Calculated properties

Task: estimate the transition-state theory on optB88-vdW//r²SCAN+rVV10 result for H2 adsorbed on amorphous HfO2 with 6.7 OH per nm², carrying the product of Mo(CO)6 → Mo(CO)5* + CO (1.19 nm² cell) (remark: not checked against measurements; one patch of a glass that a learned potential made).
Answer: log10 of the molecular desorption rate constant in s⁻¹ at 150 °C 12.8, log10 of the molecular desorption rate constant in s⁻¹ at 250 °C 12.9, log10 of the molecular desorption rate constant in s⁻¹ at 350 °C 13.0 and log10 of the molecular desorption rate constant in s⁻¹ at 450 °C 13.0

Task: estimate the transition-state theory on ωB97M-V//r²SCAN+rVV10 result for MoO2Cl2 adsorbed on a full inhibitor layer of (dimethylamino)dimethyl(octyl)silane (bound by SiMe2(nOct)(NMe2) + H* → SiC10H23* + C2H7N; 2.8 per nm²), less one molecule per cell, on amorphous SiO₂ surface bearing 4.1 OH groups per nm² (in-plane cell area 1.45 nm²) (remark: not checked against measurements; one patch of a glass that a learned potential made; the reference layer relaxed to a lower form; the slab has a lower form; with estimated vibrations).
Answer: log10 of the molecular desorption rate constant in s⁻¹ at 250 °C 11.7

Q: What does transition-state theory on rev-vdW-DF2//r²SCAN+rVV10 give for MoCl5 adsorbed on a full inhibitor layer of HCOOH (bound by HCOOH → CHO2* + ½ H2; 7.4 per nm²) on clean (110) surface of tungsten (in-plane cell area 1.48 nm²) (remark: not checked against measurements; with estimated vibrations)?
A: The log10 of the molecular desorption rate constant in s⁻¹ at 250 °C is 3.2, the log10 of the molecular desorption rate constant in s⁻¹ at 400 °C is 6.7 and the log10 of the molecular desorption rate constant in s⁻¹ at 550 °C is 8.8.

Task: estimate the transition-state theory on HSE06-D3(BJ)//r²SCAN+rVV10 result for tricarbonyl(trimethylenemethane)ruthenium adsorbed on hydrogen-terminated silicon (110) surface with one H atom on each topmost Si (in-plane cell area 1.25 nm²) (remark: not checked against measurements).
Answer: log10 of the molecular desorption rate constant in s⁻¹ at 150 °C 12.7

Task: estimate the transition-state theory on optB88-vdW//r²SCAN+rVV10 result for (2,4-dimethylpentadienyl)(ethylcyclopentadienyl)ruthenium adsorbed on a full inhibitor layer of aniline (bound by aniline → C6H6N* + ½ H2; 5.4 per nm²) on clean (111) surface of copper (in-plane cell area 1.48 nm²) (remark: not checked against measurements; with estimated vibrations).
Answer: log10 of the molecular desorption rate constant in s⁻¹ at 150 °C 12.4

Q: What does transition-state theory on r²SCAN+rVV10 give for (cyclopentadienyl)tris(dimethylamido)hafnium adsorbed on a full inhibitor layer of octylphosphonic acid (bound by OctPO3H2 → PC8H18O3* + ½ H2; 5.7 per nm²), less one molecule per cell, on clean (0001) surface of ruthenium (in-plane cell area 1.57 nm²) (remark: not checked against measurements; the reference layer relaxed to a lower form; with estimated vibrations)?
A: The log10 of the molecular desorption rate constant in s⁻¹ at 150 °C is 11.6.

Task: estimate the transition-state theory on r²SCAN+rVV10 result for (ethylcyclopentadienyl)(pyrrolyl)ruthenium adsorbed on a full inhibitor layer of acetic acid (bound by AcOH → C2H3O2* + ½ H2; 5.6 per nm²) on pristine TiN(100) (in-plane cell area 1.78 nm²) (remark: not checked against measurements; its electronic state is in doubt; with estimated vibrations).
Answer: log10 of the molecular desorption rate constant in s⁻¹ at 150 °C 12.1

Q: What does transition-state theory on HSE06-D3(BJ)//r²SCAN+rVV10 give for tricarbonyl(2,3-dimethylbutadiene)ruthenium adsorbed on β-Si3N4(0001) with 6.0 Si-H and 6.0 NH per nm² (1.50 nm² cell) (remark: not checked against measurements)?
A: The log10 of the molecular desorption rate constant in s⁻¹ at 150 °C is 10.7, the log10 of the molecular desorption rate constant in s⁻¹ at 250 °C is 12.1 and the log10 of the molecular desorption rate constant in s⁻¹ at 350 °C is 13.1.

Task: estimate the transition-state theory on rev-vdW-DF2//r²SCAN+rVV10 result for bis(ethylcyclopentadienyl)ruthenium adsorbed on a full inhibitor layer of acetic acid (bound by AcOH → C2H3O2* + ½ H2; 6.8 per nm²), less one molecule per cell, on clean (0001) surface of cobalt (in-plane cell area 1.47 nm²) (remark: not checked against measurements; with estimated vibrations).
Answer: log10 of the molecular desorption rate constant in s⁻¹ at 150 °C 12.5